First-principles data

Q: What does r²SCAN + one-dimensional multiphonon theory with HSE06 coupling give for a zirconium–aluminum defect pair (Zr$_{\mathrm{Si}}$–Al$_{\mathrm{Si}}$) in alpha-quartz SiO$_2$ (net spin moment: 1 μB for charge 0, 0 μB for charge -1) (remark: the pair isn't bound at some charges; from an extrapolated curve; near or past the s-wave limit, so it only shows fast capture; depends on where the coupling is taken; such values missed their lab check badly, and real capture can be far faster)?
A: The hole capture cross-section σ$_p$ at 300 K via direct multiphonon emission, defect charge q = -1 before capture is 1.3e-12 cm².

Q: What does HSE06 ΔSCF on r²SCAN+rVV10 geometries give for a surface O atom (bonded to H and 2 Hf; 0.4 Å below the adsorbate-free surface's top heavy atom) beside reacted HF (split into F (on Hf) and H (on O)) on bare a-HfO$_2$ (adsorption density 0.84 nm⁻²) (remark: its lab check passed, but had no case like this; one small patch, and a learned potential made the glass; other products may be lower)?
A: The O 1s binding energy (referenced to the vacuum level of the adsorbate-free surface, calibrated to one measured line) is 537.30 eV and the ΔE$_B$(O 1s) relative to the substrate line is 1.68 eV.

Q: What does r²SCAN ΔSCF on r²SCAN+rVV10 geometries give for a C atom (bonded to 3 H and C; one of 3 alike) of intact adsorbed AlEt3 on Si(100)-(2×1):F with F–Si–Si–F dimers (adsorption density 0.85 nm⁻²) (remark: not checked against measurements; at best metastable, as a reacted form is lower)?
A: The C 1s binding energy shift relative to C bonded to 3 H and C in gas-phase AlEt3 is -0.97 eV, the initial-state effect on the C 1s BE shift relative to the C atom bonded to 3 H and C in AlEt3 vapor is 0.20 eV and the ΔE$_{FS}$(C 1s) relative to C bonded to 3 H and C in gaseous Al(C2H5)3 is -1.17 eV.

Task: estimate the harmonic transition-state theory on rev-vdW-DF2 result for the reaction Ru(acac)3* → Ru(acac)2* + acac* on Ru(0001) precovered with 15.7 Zn per nm² (1.59 nm² cell, acac: acetylacetonate) (remark: this method missed its lab check on clean surfaces' barriers; DFT didn't follow the whole path; may be too fast, as any rise to the separated fragments isn't counted).
Answer: log10 of the rate constant of the forward reaction in s⁻¹ at 200 °C 4.4, log10 of the rate constant of the forward reaction in s⁻¹ at 300 °C 5.7, log10 of the rate constant of the forward reaction in s⁻¹ at 400 °C 6.5 and log10 of the reactive uptake coefficient per gas-surface collision at T = 300 °C -9.3

Q: What does rev-vdW-DF2 give for a single Hf atom adsorbed on clean AlN(10$\bar{1}$0) (remark: the same calculation in r2SCAN+rVV10 missed its lab check on barriers; the adatom is metastable, as it's lower once it enters or rearranges the surface)?
A: The activation energy for adatom hopping along the easiest direction is 1.084 eV and the surface migration energy by the hopping mechanism, second easiest direction is 3.220 eV.